1. methyl-terminated amorphous SiO₂ with residual OH (2.8 Si-CH₃ and 1.4 OH per nm²), a model of SiOCH, reaction O-[C3H9Si]* + Ru(EtCp)(dmpd) → O-Ru(EtCp)* + [C3H9Si]dmpd (Ru(EtCp)(dmpd) = (2,4-dimethylpentadienyl)(ethylcyclopentadienyl)ruthenium) at a full inhibitor layer of (dimethylamino)trimethylsilane (bound by SiMe3(NMe2) + H* → SiC3H9* + C2H7N; 0.7 per nm²), slab cell with a surface area of 1.45 nm²: r2SCAN+rVV10 (remark: not checked against measurements; one patch of a glass that a learned potential made; the slab may have a lower form) saddle-point energy relative to the isolated reactants 2.53 eV, Ea from the adsorbed state 3.23 eV, reaction energy from the separated reactants to the adsorbed products 1.19 eV, net reaction energy with reactants and products at infinite separation 2.95 eV
2. amorphous Si₃N₄, surface groups: 4.3 NH₂/nm² + 4.3 NH/nm², reaction N-H* + Ru(EtCp)2 → N-Ru(EtCp)* + EtCpH (Ru(EtCp)2 = bis(ethylcyclopentadienyl)ruthenium) at a full inhibitor layer of HCOOH (bound by HCOOH + NH2* → CHO2* + NH3; 4.3 per nm²), less one molecule per cell,, slab cell with a surface area of 1.16 nm²: r2SCAN+rVV10 (remark: not checked against measurements; an unconfirmed saddle; its edge-sharing tetrahedra may be unusually reactive; one patch of a glass that a learned potential made; the slab has a lower form) saddle-point energy relative to the isolated reactants 1.94 eV, change in transition-state energy on inhibition, inhibited minus uninhibited, most favourable site on each surface 0.33 eV